r2SCAN predicts that HfCoSi (Pnma) has a formation energy of -0.80 eV/atom.
r2SCAN predicts that cubic BMg8Rh4 (Fd-3m) has a formation energy of -0.44 eV/atom.
r2SCAN predicts that monoclinic Au4PdSc (C2/m) has a formation energy of -0.50 eV/atom.
r2SCAN predicts that monoclinic In8La3Ni3 (C2/m) has a formation energy of -0.45 eV/atom.
r2SCAN gives monoclinic La3N6Pa2U (C2/m) a formation energy of -1.70 eV/atom.
r2SCAN+rVV10 predicts that triclinic C13H9N3O4Se (P-1) has a formation energy of -0.12 eV/atom.
r2SCAN predicts that monoclinic CN3O2Sc6 (C2/m) has a formation energy of -2.40 eV/atom.
r2SCAN+U gives trigonal BaFeO6Pu (P-31c) a formation energy of -2.48 eV/atom.
r2SCAN+U predicts that orthorhombic O6RbU2 (Imma) has a formation energy of -3.15 eV/atom.
r2SCAN+rVV10 gives monoclinic AuBr7Rb4 (C2/m) a formation energy of -1.35 eV/atom.
r2SCAN+rVV10 gives BaCaS2 (R-3m) a formation energy of -2.42 eV/atom.
r2SCAN+rVV10 gives triclinic I2ScSe2 (P-1) a formation energy of -1.01 eV/atom.
r2SCAN+rVV10 gives orthorhombic BaSbTe3 (P2_12_12_1) a formation energy of -0.94 eV/atom.
r2SCAN+rVV10 predicts that triclinic C8H12F6N3P (P-1) has a formation energy of -0.77 eV/atom.
r2SCAN+rVV10 predicts that orthorhombic BaBi3Mg (Pbcm) has a formation energy of -0.54 eV/atom.
r2SCAN predicts that orthorhombic Ag3PdSr4 (Pmm2) has a formation energy of -0.37 eV/atom.